Simulation summary

Within r²SCAN+D3(BJ), ScSe3 (space group #63) (+2.4% uniaxial strain along [010], other dimensions held) is found to have a mean nearest-neighbor separation of 2.738 Å, a shortest Sc–neighbor distance in the first coordination shell of 2.800 Å and a distance from scandium to the furthest atom in its first coordination sphere of 2.965 Å.

SrPdSn2 (space group #63) was studied in PET-OMat-S (machine-learned potential), where its incompressibility equals 52 GPa.

Within HSE06+D3, C18H8Se4 (space group #14) is found to have a mean Se-site bond distance (CN = 2) of 1.875 Å.

Within HSE06+D3(BJ), HfTe (space group #129) (+2.4% biaxial strain in the (001) plane) (remark: doubtful: it relaxed to a cell whose proportions differ from the given one's by over 8%) is found to have a theoretical band gap of 0.00 eV.

Within HSE, Ti3Co2Au3 (space group #189) is found to have a theoretical band gap of 0.00 eV.

Within mBEEF, CuZrF6 (space group P-3) is found to have a DOS within ~0.4 eV of EF of 0.276 states/eV per atom, a spin polarization near EF of -100 % and a maximum local spin moment of 0.787 μ_B.

Sr2MgSn3 (space group #8) was studied in GGA-PBEsol, where its elastic Debye temperature θD equals 200.1 K.

LaFeO3 (space group #127) was studied in r²SCAN+rVV10, where its total magnetic moment per atom equals 0.94 μ_B/atom. As measured, LaFeO3 (orthorhombic perovskite, Pnma) has a saturation moment per atom of 0.0088 μB (single crystal, in a saturating field, weak ferromagnetic moment of canted antiferromagnet, bulk).

Within PET-OMat-S (machine-learned potential), In2Al2AsSb3 (space group Fmm2) (remark: without LO-TO splitting) is found to have a highest optical phonon frequency at Γ of 308 1/cm.

Sc5PdGe4 (space group #123) was studied in vdW-DF2, where its ΔHf equals -0.55 eV atom⁻¹.

Within PET-OMat-S (machine-learned potential), Ti2FeIr2CuGa2 (space group P-4m2) (P-4m2 order with 100% unlike pairs) is found to have an average volume per atom of 13.9 A^3/atom.

Within WC, ordered LaNiSn0.5Si0.5C (space group #99) is found to have an average volume per atom of 17.4 A^3/atom.